copper (Fm-3m), Oᵢ, p(O₂) = 1 bar, compound formation neglected by PBEsol on rescaled r2SCAN geometries (remark: the same calculation in r2SCAN missed its lab check on heats of solution) -> log10 of the oxygen solubility (atoms per host atom) at 100 °C -8.1, log10 of the oxygen solubility (atoms per host atom) at 400 °C -6.6, log10 of the oxygen solubility (atoms per host atom) at 800 °C -5.8
elemental tantalum (Im-3m), vacancy-trapped oxygen, equilibrated vacancies, P_O₂ = 1 bar, provided no compound phase forms by r2SCAN (remark: not checked against measurements; beyond the dilute limit, so only a formal value) -> log10 of the oxygen solubility (atoms per host atom) at 100 °C 22.5, log10 of the oxygen solubility (atoms per host atom) at 400 °C 10.7, log10 of the oxygen solubility (atoms per host atom) at 800 °C 5.4
PtAl2 (Fm-3m), interstitial O, under 1 bar each of H2O and H2, if no compound forms by r2SCAN (remark: not checked against measurements; a lower, broken-up form of the interstitial isn't counted) -> log10 of the oxygen solubility (atoms per host atom) at 100 °C -9.0, log10 of the oxygen solubility (atoms per host atom) at 400 °C -5.5, log10 of the oxygen solubility (atoms per host atom) at 800 °C -3.7
wolfram (Im-3m), vacancy-trapped oxygen, equilibrated vacancies, P_O₂ = 1 bar, provided no compound phase forms by RPBE on rescaled r2SCAN geometries (remark: not checked against measurements) -> log10 of the oxygen solubility (atoms per host atom) at 100 °C -22.6, log10 of the oxygen solubility (atoms per host atom) at 400 °C -14.2, log10 of the oxygen solubility (atoms per host atom) at 800 °C -10.2
Co (Fm-3m), O trapped at a vacancy, ferromagnetic, vacancies in equilibrium, under 1 bar of O2, if no compound forms by r2SCAN on rescaled RPBE geometries (remark: not checked against measurements; this functional tends to overestimate metals' moments) -> log10 of the oxygen solubility (atoms per host atom) at 100 °C -8.8, log10 of the oxygen solubility (atoms per host atom) at 400 °C -6.5, log10 of the oxygen solubility (atoms per host atom) at 800 °C -5.4
Ag (Fm-3m), O trapped at a vacancy, vacancies in equilibrium, under 1 bar of O2, if no compound forms by r2SCAN (remark: not checked against measurements) -> log10 of the oxygen solubility (atoms per host atom) at 100 °C -9.4, log10 of the oxygen solubility (atoms per host atom) at 400 °C -6.6, log10 of the oxygen solubility (atoms per host atom) at 800 °C -5.1
Pd (Fm-3m), interstitial O, under 1 bar each of H2O and H2, if no compound forms by PBEsol on rescaled r2SCAN geometries (remark: the same calculation in r2SCAN missed its lab check on heats of solution; run without spin, though r2SCAN would give the crystal moments) -> log10 of the oxygen solubility (atoms per host atom) at 100 °C -46.4, log10 of the oxygen solubility (atoms per host atom) at 400 °C -26.6, log10 of the oxygen solubility (atoms per host atom) at 800 °C -17.2
RuSi (Pm-3m), interstitial O, under 1 bar each of H2O and H2, if no compound forms by r2SCAN (remark: not checked against measurements) -> log10 of the oxygen solubility (atoms per host atom) at 100 °C -55.1, log10 of the oxygen solubility (atoms per host atom) at 400 °C -31.1, log10 of the oxygen solubility (atoms per host atom) at 800 °C -19.8
zirconium (P6₃/mmc), vacancy-trapped oxygen, equilibrium vacancies, 1 bar H₂O + 1 bar H₂, compound formation excluded by r2SCAN+rVV10 on rescaled r2SCAN geometries (remark: not checked against measurements; a site further from the vacancy may bind it more; beyond the dilute limit, so only a formal value) -> log10 of the oxygen solubility (atoms per host atom) at 100 °C 18.4, log10 of the oxygen solubility (atoms per host atom) at 400 °C 9.7, log10 of the oxygen solubility (atoms per host atom) at 800 °C 5.8
Ni2Al3 (P-3m1), interstitial O, under 1 bar each of H2O and H2, if no compound forms by RPBE on rescaled r2SCAN geometries (remark: not checked against measurements) -> log10 of the oxygen solubility (atoms per host atom) at 100 °C -3.3, log10 of the oxygen solubility (atoms per host atom) at 400 °C -2.5, log10 of the oxygen solubility (atoms per host atom) at 800 °C -2.0
columbium (Im-3m), vacancy-trapped oxygen, equilibrium vacancies, 1 bar H₂O + 1 bar H₂, compound formation excluded by RPBE on rescaled r2SCAN geometries (remark: not checked against measurements) -> log10 of the oxygen solubility (atoms per host atom) at 100 °C -10.0, log10 of the oxygen solubility (atoms per host atom) at 400 °C -6.1, log10 of the oxygen solubility (atoms per host atom) at 800 °C -4.1
titanium (P6₃/mmc), vacancy-trapped oxygen, equilibrated vacancies, P_O₂ = 1 bar, provided no compound phase forms by r2SCAN (remark: not checked against measurements; a site further from the vacancy may bind it more; beyond the dilute limit, so only a formal value) -> log10 of the oxygen solubility (atoms per host atom) at 100 °C 45.8, log10 of the oxygen solubility (atoms per host atom) at 400 °C 23.6, log10 of the oxygen solubility (atoms per host atom) at 800 °C 13.4